Simulation summary

Compound, Case, Theory, Remark, Defect-induced initial-state C 1s core-level shift for one atom 0.5 Å from the defect center [eV], "Defect-induced C 1s BE shift without final-state effects (one atom 1.7 Å from the defect center, lower signed value of the 2 site types there) [eV]", Mean initial-state C 1s core-level shift (CLS) in binding energy due to the defect for 2 atoms at 1.7 Å from its centre (higher in value of 2 inequivalent sets there) [eV], "Mean defect-induced chemical shift of the silicon 2p binding energy (initial state, 5 atoms, lower-valued of 2 environments at 3.0 Å from the defect centre) [eV]", "Defect-induced ΔE_B(Si 2p) (initial state, one atom 3.0 Å from the defect center, higher of 2 distinct values there) [eV]", "Mean defect-induced chemical shift of the silicon 2p binding energy (initial state, 2 atoms, lower-valued of 2 environments at 3.1 Å from the defect centre) [eV]"
SiO2 on polar 4H-SiC surfaces, "Si vacancy (charge +1; spin moment 1 μB; 3.8 Å into the 4H-SiC from the interface at the C face (000-1) of 4H-SiC; nearest its centre are C at 0.5 Å, C at 1.7 Å and C at 1.7 Å) in a stack", PBEsol on HSE06 geometries, atoms' shifts narrowly missed their lab check; one small model of the interface; atoms move off their sites, 2.76, 1.04, 1.13, 0.41, 0.46, 0.24